First-principles data

We ran r²SCAN on KCr3S5 [C2/m] and found that its K 3p electron count per atom (filled states) is 6.0, its centroid of the occupied K 3p PDOS (E_VBM = 0) is -13.82 eV, its Cr 3d electron count per atom (filled states) is 4.7, its centroid of the occupied Cr 3d PDOS (E_VBM = 0) is -2.14 eV, its S 3p electron count per atom (filled states) is 4.8 and its centroid of the occupied S 3p PDOS (E_VBM = 0) is -2.86 eV.

We ran r2SCAN+U+rVV10 on SrAgMnCl6 [P-31c] and found that its density of states at the Fermi level is 0.22 per eV per atom.